First-principles data

Calculations on YF$_3$(111) (Pnma) covered by Pd$_2$B(010) (Pnnm) with r2SCAN+rVV10 yield a shortest distance across of 2.28 Å and an interface dipole of 0.305 eV.
Calculations on a cubic TiN(100)/rhombohedral BaSnF6(11-20) stack with r2SCAN+rVV10 yield a shortest distance across of 1.94 Å and an interface dipole of -1.56 eV.
With r2SCAN+rVV10, we obtain for Ba$_4$As$_2$O(001) (I4/mmm) covered by Cr$_3$C(011) (Pnma) a shortest distance across of 2.49 Å and an interface dipole of 2.67 eV.
Calculations on P63/mmc Mg(0001) on R-3m RbTbSe2(10-14), fit 2 with r2SCAN+rVV10 yield a shortest distance across of 2.76 Å and an interface dipole of 1.06 eV.
With r2SCAN+rVV10, we obtain for ZnSnAs$_2$(110) (I$\bar{4}$2d) covered by TiSi$_2$(010) (Fddd) a shortest distance across of 2.33 Å and an interface dipole of -0.0361 eV.
Calculations on Sr$_2$In$_2$O$_5$(100) (Ima2) covered by TiNiSn(100) (F$\bar{4}$3m) with r2SCAN+rVV10 yield a shortest distance across of 1.78 Å.
Calculations on C(110) (Fd$\bar{3}$m) covered by TiO$_2$(100) (P4$_2$/mnm) with r2SCAN+rVV10 yield a shortest distance across of 1.39 Å.
Calculations on SiC$_2$N$_4$(111) (Pn$\bar{3}$m) covered by Ta$_5$N$_6$(0001) (P6$_3$/mcm) with r2SCAN+rVV10 yield a shortest distance across of 2.03 Å.